- the reaction Ni(iPr-dad)2* → Ni(CH3CH(CH3)NCHCHNC(CH3)CH3)(iPr-dad)* + H* on Al/Ni-terminated NiAl(110) precovered with 8.5 H per nm², 1.64 nm² cell, iPr-dad: 1,4-diisopropyl-1,4-diazabutadiene: RPBE//rev-vdW-DF2 (remark: the reactant is unbound in this method, so this means little) activation barrier from the adsorbed reactant 1.60 eV
- Bi monomer at an A step (square microfacet) on Ni(111): RPBE distance to the nearest Ni atom (at the step's foot) 2.68 Å, Bader charge (at the step's foot) 0.27 e, magnitude of its Hirshfeld spin moment (at the step's foot) 0.02 μB
- amorphous mixed oxide of indium, gallium and zinc in the atomic proportions 2:3:1, O atom (bonded to 1 In, 2 Ga and 1 Zn; 2.72 Å from the defect) at an O vacancy (charge 0; the missing O was bonded to 3 In; nearest metals In at 1.8 Å, In at 2.0 Å, In at 2.5 Å, Zn at 3.4 Å and Ga at 3.5 Å): HSE06 on r²SCAN geometries (remark: such values missed their lab check; a learned potential made the glass) quadrupole coupling C_Q of ¹⁷O 2.14 MHz
- hydroxylated β-Ga2O3(010), with 5.8 terminal OH and 5.8 bridging OH per nm², reaction O-Sn(NMe2)3* + H2O → O-Sn(NMe2)2(OH)* + HNMe2 (co-reactant's ligand exchange; following O-H* + Sn(NMe2)4 → O-Sn(NMe2)3* + HNMe2; the grafted Sn is bonded to one O and one OH of the surface), 1.37 nm² cell: r²SCAN+rVV10 (remark: the reference surface relaxed to a lower form; the saddle may be that of another motion) Sn-O distance at the transition state (a bond that the reaction forms) 2.30 Å, H-O distance at the transition state (a bond that the reaction forms) 1.42 Å, H-N distance at the transition state (a bond that the reaction forms) 2.56 Å, O-H distance at the transition state (a bond that the reaction breaks, shorter of two) 0.96 Å, O-H distance at the transition state (a bond that the reaction breaks, longer of two) 1.05 Å, Ga-N distance at the transition state (a bond that the reaction breaks) 3.43 Å
- AlN(0001), with three F for every four top Al atoms, etch step *AlF2 + *N + HF(g) + H2O(g) → *AlF2-F + *N-H + H2O(g) (HF splitting its H-F bond over AlF2 and N, with H2O as the proton's relay), 1.00 nm² cell: r²SCAN+rVV10 (remark: one edge is a state of the slab's back; the polar slab has an unscreened field) highest occupied level of the slab (before the step, relative to vacuum) -8.38 eV, lowest unoccupied level of the slab (before the step, relative to vacuum) -4.91 eV
- P_ad on the (10-11) face of Ru, P at its most stable site, 1.5 atoms/nm²: rev-vdW-DF2 (remark: this method missed its lab check on pure metals) adsorption energy (P taken from gaseous PH3 minus 3/2 H2, negative if exothermic) -3.01 eV
- α-cristobalite SiO2(101) with 4.9 single silanols per nm², band of the antisymmetric deformation of CH3 bonded to N (8 modes per cell) at the reacting site after the step O-SiMe3* + SiH(NMe2)3 → O-SiH(NMe2)2* + SiMe3(NMe2) (earlier: SiMe3(NMe2) binds at O-H and loses NMe2 as HNMe2), 1.6 nm² cell: r²SCAN+rVV10 (remark: such values missed their lab check in r2SCAN+rVV10; the product may have lower forms) harmonic wavenumber of the band's lowest mode 1462 cm-1, harmonic wavenumber of the band's highest mode 1522 cm-1
- polar orthorhombic HfO2 (space group Pca2_1, no. 29), pair made of an aluminum atom occupying a hafnium lattice site and interstitial hydrogen, charge +1, spin 1/2, about C1 symmetry, nucleus: Hf with 7 O at 2.08 to 2.28 Å, 3.46 Å from the atom with the most spin: DD-PBE0 on HSE06 geometries (remark: a lower, rearranged state exists; the electron may be partly the host's own; the isotropic part lacks core polarization) isotropic ¹⁷⁷Hf hyperfine coupling a -9.98 MHz, axial ¹⁷⁷Hf hyperfine coupling b (A∥ = a + 2b) -0.30 MHz
- the reaction Ir(CH2CHCH2)(CO)3* → Ir(CH2CHCH2)(CO)2* + CO* on Ir(211) precovered with 7.7 CO per nm², 1.82 nm² cell: harmonic transition-state theory on rev-vdW-DF2 (remark: this method missed its lab check on clean surfaces' barriers; may be too fast, as any rise to the separated fragments isn't counted) log10 of the reaction probability per collision from the gas (300 °C, if the layer doesn't block it) 0.0
- α-Al2O3 (space group R-3c, no. 167), pair made of an yttrium atom occupying an aluminum lattice site and a zinc atom occupying an aluminum lattice site, most stable configuration of each charge state: HSEsol (remark: not checked against measurements) transition level above valence band (+1/0) 0.62 eV, pressure coefficient of the transition level's height above the valence band (+1/0) -9 meV/GPa, pressure coefficient of the transition level's depth below the conduction band (+1/0) 58 meV/GPa
- amorphous Si3N4 with surface NH2 (4.3 nm⁻²) and NH (4.3 nm⁻²), band of the N-H stretch of NH bonded to two Si (one mode per cell) at the reacting site before the step N-H* + Hf(NMe2)4 → N-Hf(NMe2)3* + HNMe2, 1.2 nm² supercell: r²SCAN+rVV10 (remark: such values missed their lab check in r2SCAN+rVV10; one small patch, and a learned potential made the glass) harmonic wavenumber 3553 cm-1, anharmonic wavenumber (Morse estimate) 3394 cm-1, harmonic wavenumber with D in place of H 2599 cm-1
- carbon in-diffusion at Mo(111), carbon at 1.9 atoms per nm², moving from its lowest energy minimum at depths up to 2.15 Å to its lowest at depths of 2.15 to 4.3 Å: r²SCAN+rVV10 + harmonic transition-state theory on rescaled rev-vdW-DF2 geometries and vibrations (remark: the same calculation in rev-vdW-DF2 missed its lab check) log10 of the rate constant in s⁻¹ (200 °C) -5.7, log10 of the rate constant in s⁻¹ (300 °C) -2.4, log10 of the rate constant in s⁻¹ (400 °C) -0.1
- a-In-Ga-O (cation ratio In:Ga = 1:1), Ga atom (bonded to 4 O; 3.72 Å from the defect) at an O vacancy holding two H (charge 0; as two H on metals; the missing O was bonded to 2 In and 1 Ga; nearest metals Ga at 1.7 Å, In at 2.2 Å, In at 2.2 Å, In at 3.6 Å and Ga at 3.7 Å): HSE06 on r²SCAN geometries (remark: such values missed their lab check; a learned potential made the glass; the sign means little, as η is near 1) quadrupole coupling C_Q of ⁷¹Ga -20.0 MHz
- a-In-Zn-O (cation ratio In:Zn = 5:1), In atom (with a share of the trapped electrons; neighbours O at 2.09, 2.17, 2.17 and 2.17 Å; nearest metal In at 2.87 Å; 2.67 Å from the defect) at interstitial H (charge -1; as a hydroxyl; nearest metals Zn at 2.5 Å, Zn at 2.6 Å, In at 2.7 Å, In at 2.7 Å and In at 2.8 Å): r²SCAN ΔSCF (remark: not checked against measurements; a learned potential made the glass; it may ionize in a larger cell; metals trap two of the electrons, and in HSE06 such forms are almost never as stable as charge +1; without the cell's charged background, about 0.2 eV higher per unit of positive charge) core-level In 3d binding-energy shift (relative to its element's mean in the defect-free film) -0.37 eV
- pristine aluminum (111) substrate, C atom (bonded to 3 H and C; one of 4 alike) of intact adsorbed Si(OEt)4, coverage = 0.91/nm2: PBEsol ΔSCF on r²SCAN+rVV10 geometries (remark: not checked against measurements; the hole is probably overscreened in this small cell; a charge-transfer final state, so the main line may lie higher) core-level C 1s binding-energy shift (relative to C bonded to 3 H and C in gaseous Si(OEt)4, after adding the adsorbate-free surface's work function) -0.02 eV
- amorphous InGaZnO4 quenched at 3 K/ps, O atom (bonded to 2 In, 1 Ga and 1 Zn; 2.99 Å from the defect) at an O vacancy (charge +2; the missing O was bonded to 2 In and 1 Ga; nearest metals In at 2.0 Å, Ga at 2.1 Å, Ga at 2.5 Å, In at 2.7 Å and Ga at 3.3 Å): LAK on r²SCAN geometries (remark: such values missed their lab check; a learned potential made the glass) quadrupole coupling C_Q of ¹⁷O -2.25 MHz
- diamond cubic Si, pair made of zinc on a lattice site and interstitial cobalt, charge 0, spin 1/2, about Cs symmetry, nucleus: Co with 1 Zn at 2.40 Å and 9 Si at 2.46 to 2.84 Å, part of the defect and with the most spin: r²SCAN on HSE06 geometries (remark: not checked against measurements; the ground state is unsure; may be spin-contaminated) quadrupole coupling eQVzz/h of ⁵⁹Co 11.6 MHz
- gaseous SiF(NH2)2, name: diamidofluorosilicon: binary-encounter-Bethe (BEB) theory on G0W0 levels//ωB97X-D3(BJ) (remark: this method missed its lab check) peak total electron-impact ionization cross section 9.60 Å²
- surface reaction Ta(CH3)3Cl2(a) → Ta(CH3)2Cl2(a) + CH3(a) on Si-terminated TaSi2(10-12) with I preadsorbed at 6.5 atoms nm⁻², 1.53 nm² surface supercell: rev-vdW-DF2 (remark: this method missed its lab check on clean surfaces' barriers; the surface itself rearranges; the layer rearranges into a higher form than its reference, and a lower one may exist; the search may have missed a lower arrangement of the layer; only an estimate, as no saddle converged; it binds differently on the clean surface) energy of the transition state less that on the clean surface, both relative to the gas 2.29 eV
- SiH3Cl* dissociation to SiH3* + Cl* on the Ni/Si termination of NiSi(111), EtCp-precovered at 1.9 nm⁻², 1.54 nm² surface supercell: RPBE//rev-vdW-DF2 (remark: not checked against measurements; an adsorbed state may be short-lived) reaction energy (each species adsorbed separately) -1.47 eV
- cubic N1 Ti1 (space group Fm-3m, no. 225), adsorbed Cl* on the (100) facet, unreconstructed vicinal (501) surface, steps along [010], terrace width 10.5 Å, one Cl per 8.4 Å of step length, Cl at a mid-terrace site coordinated to 1 terrace Ti: r²SCAN+rVV10 on rescaled PBEsol geometries (remark: not checked against measurements) energy relative to its best terrace site 0.08 eV
- single quintuple layer of Ga2S2Se in the α-In2Se3 type with S-Ga-S-Ga-Se atomic sheets from the bottom, reversed form, fourfold metal above, in the cell of the polar form with fourfold metal below: LDA (remark: not checked against measurements) energy relative to the polar form 31.20 meV per 5-atom cell, electrostatic potential step (vacuum above minus below) 1.650 V
- loss of one Cl atom from adsorbed SiCl2I to the Si/Ti-terminated Ti5Si3(0001) surface, leaving SiClI* and Cl*: harmonic transition-state theory on r²SCAN+rVV10//rev-vdW-DF2 (remark: the same calculation in rev-vdW-DF2 missed its lab check on barriers; run without spin, with rev-vdW-DF2's change with spin added; the program warned about an electronic state; the barrier may be too low, as DFT didn't follow the whole path) log10 of the forward rate constant in s⁻¹ (200 °C) 5.1, log10 of the forward rate constant in s⁻¹ (300 °C) 6.4, log10 of the forward rate constant in s⁻¹ (400 °C) 7.4, log10 of the backward rate constant in s⁻¹ (300 °C, per site at unit coverages) -6.5
- amorphous In-Ga oxide (In:Ga = 2:1), O atom (bonded to 4 In; 3.20 Å from the defect) at interstitial H (charge +1; as a hydroxyl; nearest metals Ga at 2.6 Å, In at 2.7 Å, In at 2.8 Å, In at 2.8 Å and Ga at 3.1 Å): LAK on r²SCAN geometries (remark: such values missed their lab check; a learned potential made the glass; the sign means little, as η is near 1) quadrupole coupling C_Q of ¹⁷O 2.35 MHz
- amorphous mixed oxide of indium, gallium and zinc in the atomic proportions 1:1:4, O atom (bonded to 1 In, 2 Ga and 1 Zn; to 1 In and 2 Ga without the defect; 3.04 Å from the defect) at interstitial H (charge -1; as H on metal; nearest metals Zn at 1.6 Å, Ga at 2.2 Å, Ga at 2.6 Å, Ga at 3.0 Å and Zn at 3.1 Å): LAK on r²SCAN geometries (remark: such values missed their lab check; a learned potential made the glass; usually not the lowest form at this charge; includes a lasting rearrangement of the glass) quadrupole coupling C_Q of ¹⁷O 3.80 MHz
- cleavage of the Al–O bond by HCl in water for the Al(OH)2(H2O)-OAl(OH)2(H2O) cluster model of Al2O3, 3 extra explicit H2O, [preassociated etchant] = 1 M, via initial coordination of the entering group to the metal: PBE0-D3(BJ)/SMD//B3LYP-D4 (remark: this method missed its lab check; the vibrations don't confirm a saddle; includes the metal's uptake of water; the metal may hold too few waters; forms with a further bridge, which can be much lower, were left out) Gibbs energy of the second transition state relative to the separated reactants (Al-O breaks, 25 °C) 10.5 kJ/mol
- antiferroelectric orthorhombic (Pbca) ZrO2 doped with nitrogen at 3.12% of the anion sites and compensated by vacancies at 1.56% of the oxygen sites, constrained to polar-phase (111) (ε_biaxial = 0%), own most stable orientation, Zr32O61N2 per cell: r²SCAN (remark: not checked against measurements) shortest edge of the pseudocubic cell 5.055 Å, middle edge of the pseudocubic cell 5.126 Å, longest edge of the pseudocubic cell 5.270 Å
- adsorbed TaBr5 reacting with adsorbed Al to give adsorbed TaBr4 plus adsorbed AlBr on the Al-terminated (110) surface of Al3Ta precovered with 17.2 Al per nm², 1.4 nm² surface supercell: rev-vdW-DF2 (remark: this method missed its lab check on clean surfaces' barriers; the saddle has no imaginary mode on a rigid slab; the clean surface was searched harder than the layer) energy of the transition state less that on the clean surface, both relative to the gas 0.85 eV
- amorphous In-Ga-Zn oxide (In:Ga:Zn = 1:1:2), O vacancy with one H 4.3 Å away (charge 0; as H on metal; the missing O was bonded to 2 In and 2 Zn; the metals nearest to the vacant site are Zn at 1.9 Å, In at 2.1 Å, Zn at 2.2 Å, Zn at 2.6 Å and Zn at 3.2 Å): r²SCAN (remark: not checked against measurements; a learned potential made the glass; it may ionize in a larger cell; this form is never the stable one in HSE06) standard deviation of the whole ESR pattern from In, Ga and H hyperfine splittings 138.3 mT, standard deviation of the whole ESR pattern from In, Ga and H hyperfine splittings (without the nucleus that adds most) 20.0 mT, participation ratio of the spin (as a share of a cell of about 160 atoms) 0.106
- Y on Hf's site in a stack of amorphous HfO2 and amorphous SiO2 between TiN(001) electrodes with 1.7 more O per nm², 2.6 Å from the electrode's outer plane at interface 1 (with the amorphous HfO2), at a site bonded to 1 N + 6 O, 8.6×10¹³ per cm²: PBEsol (remark: one site in one model; includes a wider rearrangement of the stack; only its sign was checked against measurements) shift of the electron barrier (positive if the effective work function rises) -0.07 eV
- gas-phase reaction MoH2Cp2 + Si(OH)(CH3)(OSiH3)2 → MoH(OSi(CH3)(OSiH3)2)Cp2 + H2, second reactant: a molecular model of a silanol beside a methyl; surface modeled: a low-k organosilicate: r²SCAN-D4//ωB97X-D3(BJ) (remark: not checked against measurements) reaction enthalpy at 298 K -14.9 kJ/mol
- amorphous mixed oxide of indium, gallium and zinc in the atomic proportions 5:1:6, metal with a share of the trapped electrons at an O vacancy holding one H (charge -1; with two electrons trapped on metals): r²SCAN (remark: such values missed their lab check; a learned potential made the glass; most sites may ionize in a larger cell; most sites are probably less stable than at charge +1) size of the quadrupole coupling C_Q of ⁶⁷Zn (mean over 11 sites where that is Zn) 18.0 MHz, size of the quadrupole coupling C_Q of ⁶⁷Zn (lowest of 11 sites where that is Zn) 7.9 MHz, size of the quadrupole coupling C_Q of ⁶⁷Zn (highest of 11 sites where that is Zn) 33.5 MHz, scatter (1σ) of the size of the quadrupole coupling C_Q of ⁶⁷Zn (over 11 sites where that is Zn) 8.7 MHz, size of the quadrupole coupling C_Q of ⁷¹Ga (mean over 5 sites where that is Ga) 26.6 MHz, size of the quadrupole coupling C_Q of ⁷¹Ga (lowest of 5 sites where that is Ga) 10.8 MHz